In-for-Ta substitution in amorphous Ni50Ta50 (mean over sites) was studied in RPBE on r2SCAN geometries (remark: the same calculation in r2SCAN missed its lab check; a learned potential made the glass; only 2 sites gave a value; sites were chosen for an easy hop of the host's atom), where its activation energy of the vacancy hop relative to Ta's own (barrier difference less binding) equals -0.71 eV.